First-principles data

ZrAgKS3 (P2_1/m), neutral missing sulfur atom / r2SCAN+rVV10 / total magnetic moment change ΔM upon vacancy formation: 0.00 Bohr magnetons
Sc3GeTe2 (Fddd), neutral Te vacancy / DFT-r2SCAN / total magnetic moment change ΔM upon vacancy formation: 0.00 Bohr magnetons
BiAg2CsS3 (P2_1/c), neutral missing bismuth atom / r2SCAN+rVV10 / total magnetic moment change ΔM upon vacancy formation: 0.00 Bohr magnetons
WPb2O5 (C2/m), neutral missing oxygen atom / DFT-r2SCAN / total magnetic moment change ΔM upon vacancy formation: 0.00 Bohr magnetons